Computed values

With DFT-r2SCAN, we obtain for the MgNi<sub>8</sub>In<sub>3</sub>N<sub>2</sub>(001) surface (P2/m, monoclinic) (remark: on (001), with the saddle 0.34 eV below the gas) a ΔE‡_diss from CO<sub>2</sub>(g) (r²SCAN) of 0.00 eV.
With DFT-r2SCAN, we obtain for the MgCu<sub>3</sub>(111) surface (Pm-3m, cubic) (remark: on (111), C next to Cu, O to Cu and Mg) a ΔE‡_diss from CO<sub>2</sub>(g) (r²SCAN) of 0.11 eV, an E<sub>a</sub>(CO<sub>2</sub>* dissociation, r2SCAN) of 0.94 eV, a r2SCAN TS energy for CO<sub>2</sub> dissociation relative to the gas-phase molecule and clean surface of 0.11 eV and a r2SCAN final-state (FS) energy of CO<sub>2</sub> split into neighbouring adsorbates of -0.31 eV.